wurtzite gallium nitride, antisite N on the Ga sublattice, charge +1, spin 1/2, about C3v symmetry, nucleus: Ga with 4 N at 1.93 to 1.94 Å, 4.9 Å from the atom with the most spin; PBEsol on HSE06 geometries; nuclear quadrupole coupling constant (NQCC) of gallium-69: 5.08 MHz; spin density integrated over the atom's Voronoi cell: 0.002 electrons